{"compound": "In₇AlSb₈", "space_group": "F4̄3m, no. 216", "system": "(311) surface", "method": "r2SCAN+rVV10", "surface energy γ [J/m2]": 0.65}
{"compound": "Ag3BiSe4", "space_group": "P2/c", "method": "HSE06 hybrid DFT", "calculated band gap [eV]": 0.27}
{"compound": "Zr₆N", "space_group": "P3̄m1, no. 164", "system": "(101̄1) surface", "method": "r2SCAN meta-GGA", "work function [eV]": 3.56}
{"compound": "ZnIn₂SnP₄", "space_group": "I4̄2m, no. 121", "method": "HSE06+D3", "calculated band gap [eV]": 1.69}
{"compound": "Zr2Si3", "space_group": "Fmmm", "method": "r2SCAN meta-GGA", "calculated density [g cm⁻³]": 5.16, "E_compound − E_competing phases [meV per atom]": 43, "cohesive energy per atom [eV atom⁻¹]": 5.82, "density of states at the Fermi energy [per eV per atom]": 0.15}
{"compound": "LaUO4", "space_group": "Fddd", "method": "r2SCAN meta-GGA", "calculated density [g cm⁻³]": 8.56, "E_compound − E_competing phases [meV per atom]": 16, "cohesive energy per atom [eV atom⁻¹]": 7.20}
{"compound": "Cu₆TaNbSe₈", "space_group": "F4̄3m, no. 216", "method": "r2SCAN meta-GGA", "net spin moment [μ_B/atom]": 0.00}
{"compound": "LiCd₂InS₄", "space_group": "Pmn2₁, no. 31", "method": "r2SCAN meta-GGA", "net spin moment [μ_B/atom]": 0.00}
{"compound": "AgBi4Te7", "space_group": "P-3m1", "method": "r2SCAN+D4", "net spin moment [μ_B/atom]": 0.00}
{"compound": "Sc₃MgRu₂", "space_group": "P4/mmm, no. 123", "method": "r2SCAN meta-GGA", "V/N [A^3/atom]": 18.9}
{"compound": "V₃₆Rh₁₇PdC₁₈", "space_group": "P6̄m2, no. 187", "method": "r2SCAN meta-GGA", "net spin moment [μ_B/atom]": 0.00}
{"compound": "Zr5InPb3", "space_group": "P63/mcm", "system": "(11-22) surface", "method": "r2SCAN meta-GGA", "surface energy γ [J/m2]": 1.32}
{"compound": "LiSrBS₃", "space_group": "Pnma, no. 62", "method": "r2SCAN meta-GGA", "calculated density [g cm⁻³]": 2.75, "E_compound − E_competing phases [meV per atom]": -4, "cohesive energy per atom [eV atom⁻¹]": 4.52}
{"compound": "SrBeS₂", "space_group": "I4̄2d, no. 122", "method": "HSE06 hybrid DFT", "V/N [A^3/atom]": 20.2}
{"compound": "rhombohedral Sb₂Te₃", "space_group": "R3̄m, no. 166", "method": "optB86b-vdW", "vacuum level difference across the freestanding monolayer [eV]": 0.00}
{"compound": "CaNi₃Al₂", "space_group": "P6/mmm, no. 191", "method": "r2SCAN meta-GGA", "shear modulus [GPa]": 71, "elastic modulus (E) [GPa]": 178}